At the Meep, on r²SCAN level, Ag5GaSn (C2/c, no. 15) shows an ER of the wire-grid polarizer (WGP) at 193 nm of 7.2 dB and a transmission of the wire grid at 193 nm of 20 %.